Simulation summary

[HSE] c-silicon, substitutional zinc neighboring an interstitial fluorine atom (Zn_Si–F_i), charge +1, spin 1, about Cs symmetry, nucleus: Si with 4 Si at 2.34 to 2.36 Å, 3.68 Å from the atom with the most spin (remark: the ground state is unsure; not fully relaxed; sensitive to the k-mesh; the isotropic part lacks core polarization): Fermi-contact hyperfine coupling a for silicon-29 = -8.03 MHz, ²⁹Si anisotropic HFCC A_aniso (A∥ = A_iso + 2A_aniso) = -3.03 MHz